{"compound": "AlGaAsP", "space_group": "Pm", "method": "PBEsol", "min. As–1NN distance [Å]": 2.433, "longest center-to-vertex distance in the As coordination polyhedron [Å]": 2.441}
{"compound": "NbAs2", "space_group": "C2/m", "method": "PBEsol", "min. As–1NN distance [Å]": 2.452, "longest center-to-vertex distance in the As coordination polyhedron [Å]": 3.046}